| Crystal | Space group | System | Theory | Remark | Ionization energy (IE) calculated with a semilocal XC functional [eV] | CBM depth below vacuum (semi-local functional) [eV] |
|---|---|---|---|---|---|---|
| CdZn4S5 | I-4 | (132) surface | r2SCAN+rVV10 | - | 6.34 | 3.96 |
| Sr2WO5 | Pnma | (001) surface | r2SCAN+rVV10 | the crystal distorts in a learned potential | 4.39 | 1.05 |
| Li2Si3O7 | Pbcm, orthorhombic | (001) surface plane, atoms: as cut | r2SCAN+rVV10 | - | 6.34 | 0.41 |
| Ag2Al2Se3S | C2 | (110) surface | DFT-r2SCAN | from the mean of two faces 0.3 eV apart | 6.01 | 4.05 |
| SnCaF6 | R-3, rhombohedral | (01-12) surface plane, atoms: as cut | r2SCAN+rVV10 | - | 10.88 | 4.28 |
| InAsO3 | Pnma | (001) surface | r2SCAN+rVV10 | - | 5.97 | 3.31 |
| Li3LuO3 | R-3 | (0001) surface | DFT-r2SCAN | - | 3.97 | -1.12 |
| Nb2ZrZnO8 | C2/c, monoclinic | (010) surface plane | r2SCAN+rVV10 | - | 7.68 | 4.01 |
| Ga2TeSe2 | Cc, monoclinic | (010) surface plane | r2SCAN+rVV10 | - | 5.00 | 4.06 |
| NbTi2AlSr4O12 | I4/mmm, tetragonal | (001) surface plane | r2SCAN+rVV10 | from the mean of two faces 2.4 eV apart | 5.33 | 2.98 |
| HgCu2SiTe2Se2 | C2, monoclinic | (210) surface plane | r2SCAN+rVV10 | - | 4.92 | 4.69 |
| cubic ZrBaO3 | Pm-3m, cubic | (110) surface plane | r2SCAN+rVV10 | - | 6.33 | 2.60 |
| CdBa2As2 | Cmc2_1, orthorhombic | (100) surface plane, atoms: as cut | r2SCAN+rVV10 | - | 3.70 | 2.83 |
| Al2MgSiN4 | I-42m, tetragonal | (102) surface plane | r2SCAN+rVV10 | - | 6.12 | 2.35 |
| Ag(C5H5N)(SCN) | P212121 | (101) surface, atoms: as cut | r2SCAN+rVV10 | - | 5.09 | 2.52 |
| NaGe2N3 | Cmc2_1, orthorhombic | (110) surface plane, atoms: as cut | r2SCAN+rVV10 | - | 5.53 | 2.23 |